Computed values

r2SCAN predicts that CuLuSb2 (space group P4/nmm) has a heat of formation of -0.6 eV/atom.
PBE gives Nb4IrB4 (space group C2/m) (no spin) a heat of formation of -0.7 eV/atom.
PBE predicts that BaInNaP2 (space group Cmc21) has a heat of formation of -0.7 eV/atom.
r2SCAN predicts that TlOs2VO8 (space group C2) has a heat of formation of -1.5 eV/atom.
HSE06+D3 predicts that KO6Pd3 (space group C2/m) has a heat of formation of -0.5 eV/atom.
PBE gives Al5C3N (space group P63mc) a heat of formation of -0.3 eV/atom.
HSEsol gives Ac7Cl25K4 (space group Pm) a heat of formation of -2.6 eV/atom.
r2SCAN predicts that Na3O3RbSn (space group P-3) has a heat of formation of -1.5 eV/atom.